DFT results

* Bi at the Σ11 (332)[1$\bar{1}$0] symmetric tilt grain boundary in bcc Mo, one solute atom per 0.93 nm²: DFT (PBEsol) (remark: the same calculation in r2SCAN missed its lab check) impurity segregation energy from substitutional solution in bulk molybdenum, energetically most favourable site (negative if bound) -1.40 eV